DFT results

r²SCAN+rVV10 gives Mo_4 cluster on α-cristobalite SiO₂(101) with 4.9 single silanols per nm² (remark: this method missed its lab check; reactions weren't searched for, so a lower one may exist) an energy of a form that breaks surface bonds, relative to the lowest intact form of -1.44 eV.